## (211) Co2TiGe surface (Fm-3m)
r2SCAN results
E_vac − E_F: 3.90 eV